Within LDA, substitutional P on the Sn site in CdI2-type SnSe2 (1-in-9 replacement) (remark: doubtful) is found to have a net magnetic moment of the simulation cell (spin only) of 0.005 μ_B and a largest local magnetic moment (spin contribution) of 0.000 μ_B.